Within PBE+D3(BJ), TaWS2Se2 (space group P-6m2) is found to have a density of states within about 0.2 eV of the Fermi level of 0.438 states/eV per atom. Cd3SSe2 (space group I-4m2) was studied in PBEsol, where its hole mass (harmonic mean over directions) equals 0.183 m_e. Within PBEsol, NbVO5 (space group Cm) is found to have a hole mass (harmonic mean over directions) of 2.049 m_e. Cd6S3SeTe2 (space group P3m1) was studied in PBEsol, where its volume equals 28.3 Å³/atom. alpha-disodium disulfide (space group P-62m) was studied in PBEsol+D3, where its hole mass (harmonic mean over directions) equals 1.041 m_e. Within optB88-vdW, TiSiC2 (space group R3m) (-1% biaxial strain parallel to (0001)) is found to have a volume of 11.9 Å³/atom. Within r2SCAN, Ga3AlIn2N6 (space group P31m) (-3% uniaxial strain along [1-100]) is found to have a mean electron mass of 0.16 m_e. Within PBE, Ni2PAsS2 (space group P2_1) (-2% biaxial strain parallel to (001)) is found to have a longest distance from As to its first shell of neighbours of 2.400 Å and a strain normal to the (001) plane of 1.405 %. A 2D form of ordered PtSe0.5Te0.5 was studied in HSE06, where its calculated band gap equals 0.00 eV. TiPtSe4 (space group P2/m) was studied in PET-OMat-S (machine-learned potential) (remark: doubtful: it includes the strain energy of another functional's geometry), where its energy of formation equals -0.67 eV/atom. Within rev-vdW-DF2, Fe2PBr (space group P3m1) (remark: not the ground state) is found to have a volume of 18.8 Å³/atom. Within AM05, HfCoGe2Si2 (space group R3m) (-3% biaxial strain parallel to (11-20)) is found to have a density of states within about 0.2 eV of the Fermi level of 0.260 states/eV per atom, an energy relative to the unstrained cell of 23.18 meV/atom and a mean in-plane stress, positive in tension of -8.014 GPa. Within MACE-MPA-0+D3(BJ) (machine-learned potential), In4PAs2Sb (space group P3m1) is found to have an elastic constant C44 of 17.73 GPa, a Poisson's ratio (Hill average) of 0.338, a Vickers hardness (empirical estimate) of 3.041 GPa, a longitudinal speed of sound in a polycrystal of 3.913 km/s, a transverse speed of sound in a polycrystal of 1.934 km/s and an elastic Debye temperature of 209.5 K. Within PBE, InGaO3 (space group R32) (under +4.5% shear between [0001] and [1-100]) is found to have a mean distance to the nearest neighbour of 2.034 Å, a shortest distance from Ga to its first shell of neighbours of 1.979 Å and a longest distance from Ga to its first shell of neighbours of 2.155 Å. Within PBE+U, Ni2Ga2O5 (space group P6_3/mmc) is found to have a net moment of 0.45 μB/atom. Within r2SCAN, w-boron nitride (space group P6_3mc) (+2% biaxial strain parallel to (0001)) is found to have a static permittivity of 7.1. In the lab, unstrained BN (hexagonal, P63/mmc) shows a static permittivity of 4 (ceramic, at 1 MHz, hot-pressed).